Calculated properties

Task: estimate the r²SCAN result for Nb$_{3}$P$_{4}$Ti (Pmm2).
Answer: mass density 6.115 g/cm^3, nearest-neighbor distance averaged over all atoms 2.504 Å, cell length a 3.202 Å, unit-cell parameter b 4.293 Å, c lattice constant 8.897 Å and ⟨d$_{NN}$⟩ (P site, 2-fold coordination) 2.504 Å

Task: estimate the GGA-PBEsol result for CoFe$_{3}$Zr$_{2}$ (P6$_{3}$/mmc).
Answer: mass density 8.314 g/cm^3, nearest-neighbor distance averaged over all atoms 2.558 Å, cell length a 4.837 Å, c lattice constant 8.061 Å and ⟨d$_{NN}$⟩ (Zr site, 16-fold coordination) 2.887 Å

Task: estimate the GGA-PBEsol result for β-cristobalite-type GeO$_{2}$ (I-42d).
Answer: mass density 3.594 g/cm^3, nearest-neighbor distance averaged over all atoms 1.754 Å, cell length a 5.078 Å, c lattice constant 7.498 Å and ⟨d$_{NN}$⟩ (Ge site, 4-fold coordination) 1.754 Å
In experiments on GeO2 (α), the density is 6.239 g/cm³.

Q: What does r²SCAN give for Mo (+2.4% uniaxial strain along [001])?
A: The mass density is 10.03 g/cm^3, the nearest-neighbor distance averaged over all atoms is 2.743 Å, the shortest center-to-vertex distance in the Mo coordination polyhedron is 2.743 Å, the longest Mo bond length in the first coordination shell is 2.743 Å and the strain averaged over the two transverse directions is -0.546 %.
In experiments on unstrained Mo (bc cubic, Im-3m), the density is 10.2 g/cm³ (293 K).

Q: What does r²SCAN give for Bi$_{2}$Hf (Pnma)?
A: The mass density is 12.45 g/cm^3, the nearest-neighbor distance averaged over all atoms is 3.049 Å, the cell length a is 7.743 Å, the unit-cell parameter b is 4.162 Å, the c lattice constant is 9.876 Å and the mean first-shell distance ⟨R⟩ for the Bi site is 3.191 Å.

Task: estimate the r²SCAN result for AuF$_{6}$P (Fm-3m).
Answer: mass density 4.066 g/cm^3, nearest-neighbor distance averaged over all atoms 1.730 Å, cell length a 8.236 Å and ⟨d$_{NN}$⟩ (P site, 6-fold coordination) 1.620 Å

Q: What does r²SCAN give for AlLa$_{12}$Sn$_{3}$ (P4/mmm)?
A: The mass density is 6.678 g/cm^3, the nearest-neighbor distance averaged over all atoms is 3.547 Å, the cell length a is 5.030 Å, the c lattice constant is 20.15 Å and the ⟨d$_{NN}$⟩ (Sn site, 12-fold coordination) is 3.565 Å.

Task: estimate the r²SCAN result for HgNiC4N4S4 (I-4).
Answer: mass density 2.791 g/cm^3, nearest-neighbor distance averaged over all atoms 1.456 Å, cell length a 10.69 Å, c lattice constant 5.118 Å and ⟨d$_{NN}$⟩ (Ni site, 4-fold coordination) 1.897 Å